Simulation summary

compound & symmetry & case & functional & remark & result \\
\hline
cubic Al3Sc & Pm-3m & Ti impurity, Δμ_i ≤ 0 and vacancy E_f ≥ 0 as the only bounds on the rich limits, no limits from other compounds & PBEsol on r2SCAN geometries & the same calculation in r2SCAN missed its lab check; this route is in doubt & Al-rich equilibrium activation enthalpy of diffusion via V_Al, with its most stable site as the zero of energy 4.95 eV; equilibrium activation energy Q for diffusion via Al vacancies in the Sc-rich limit, measured from its lowest-energy site 2.08 eV \\
tetragonal CuAl2 & I4/mcm & Pt impurity, Δμ_i ≤ 0 and vacancy E_f ≥ 0 as the only bounds on the rich limits, no limits from other compounds & RPBE on r2SCAN geometries & the same calculation in r2SCAN missed its lab check; this route is in doubt & equilibrium activation energy Q for diffusion via Al vacancies in the Cu-rich limit, measured from its lowest-energy site 2.28 eV; Al-rich equilibrium activation enthalpy of diffusion via V_Al, with its most stable site as the zero of energy 3.18 eV \\